DFT results

According to DFT-LDA, monoclinic ordered Hf1.25Zr0.75S (Cm) (remark: doubtful: it includes the strain energy of another functional's geometry) has an enthalpy of mixing ΔH_mix from the P-3m1 end members Zr2S and Hf2S of 7.232 meV/atom.
According to optB88-vdW, trigonal ordered Hf1.5Zr0.5S (P-3m1) (remark: doubtful: it includes the strain energy of another functional's geometry) has an enthalpy of mixing ΔH_mix from the P-3m1 end members Zr2S and Hf2S of 0.668 meV/atom.